[LDA] hexagonal W3VS8 (space group P-6m2, no. 187): net moment = 0.00 μB/atom
[PBE+U] orthorhombic K2MnSi2O6 (space group C222_1, no. 20): net moment = 0.46 μB/atom
[PBE] tetragonal Co2PtPd (space group P4mm, no. 99), under biaxial strain of -2.4% in the (110) plane: net moment = 1.11 μB/atom
[PBE] tetragonal TiCoGe2 (space group P4/mmm, no. 123): net moment = 0.02 μB/atom
[LAK] trigonal PtFe2 (space group P-3m1, no. 164): net moment = 2.11 μB/atom
[r2SCAN] CoAg (space group P-6m2), -3% uniaxial strain along [11-20]: net moment = 0.91 μB/atom
[PBE+U] trigonal Na3V5O14 (space group P31m, no. 157): net moment = 0.00 μB/atom
[PBEsol] Fe3PtNi4 (space group P4/mmm): net moment = 1.41 μB/atom
[PBE] orthorhombic FeCoPt2 (space group Cmmm, no. 65): net moment = 1.41 μB/atom
[r2SCAN] tetragonal La2MnAlO6 (space group P4/mmm, no. 123), 8 GPa: net moment = 0.40 μB/atom
[PBEsol] Ce2YScO6 (space group P3m1), +4.5% shear strain between [0001] and [1-100]: net moment = 0.20 μB/atom
[PBEsol] tetragonal Sr2ZrRuO6 (space group I4/m, no. 87), under biaxial strain of +1.2% in the (001) plane: net moment = 0.20 μB/atom
[PBE+U] orthorhombic Gd2FeSbO7 (space group Imma, no. 74): net moment = 0.00 μB/atom
[PBE+U] monoclinic K2Mn8O17 (space group C2/m, no. 12): net moment = 0.89 μB/atom
[PBE+U] orthorhombic MnGe2Cr2O6 (space group Pnnm, no. 58): net moment = 0.27 μB/atom
[r2SCAN] rhombohedral NiClI (space group R3m, no. 160): net moment = 0.67 μB/atom
[PBE+U] monoclinic Li5Ti2Ni5O12 (space group C2, no. 5): net moment = 0.04 μB/atom
[PBE+U] monoclinic Mg2NiRhO5 (space group Cc, no. 9): net moment = 0.33 μB/atom
[HSE06] cubic Cs2MoNaF6 (space group Fm-3m, no. 225): net moment = 0.30 μB/atom
[PBE] antiperovskite Mn3PdN (remark: not the ground state): net moment = 1.89 μB/atom
[LDA] B2 NiMn, -1.5% uniaxial deformation along [111]: net moment = 2.16 μB/atom
[PBEsol] CoPt (space group P63/mmc): net moment = 1.09 μB/atom; vs measured: CoPt (L1_0, P4/mmm): saturation moment per atom 0.95 μB (sample only partially ordered, neutron diffraction)
[LDA] orthorhombic RuFe (space group Cmmm, no. 65): net moment = 1.52 μB/atom
[PBEsol] tetragonal KLaRu2O6 (space group P4/mmm, no. 123), +3.6% [110]/[001] shear strain (remark: doubtful): net moment = 0.06 μB/atom
[PBE] NaFeF3 (space group Cmcm), +1.5% biaxial strain in the (010) plane, other dimensions held: net moment = 0.80 μB/atom
[LDA+U] monoclinic MnHgSe2 (space group Cm, no. 8): net moment = 0.00 μB/atom
[PBE] Fe2O3 (space group R-3c), -3% uniaxial strain along [0001], other dimensions held: net moment = 0.40 μB/atom; vs measured: unstrained Fe2O3 (α (hematite), R-3c): saturation moment per atom 0.002 μB (in a saturating field, along perpendicular to [111], weak ferromagnetic moment of canted antiferromagnet)
[PBEsol] trigonal MgCuZn2O4 (space group P3m1, no. 156), same cell size and shape as MgCdZn2O4: net moment = 0.07 μB/atom
[PBE] hexagonal TiCrNi2C2 (space group P-62m, no. 189): net moment = 0.16 μB/atom
[PBEsol] orthorhombic Ni3Cu (space group Cmmm, no. 65): net moment = 0.39 μB/atom
[PBE] trigonal GdScO3 (space group P3m1, no. 156), same cell size and shape as LaScO3: net moment = 1.40 μB/atom
[r2SCAN] orthorhombic Cr2OSI2 (space group Pmm2, no. 25), 1 GPa: net moment = 1.00 μB/atom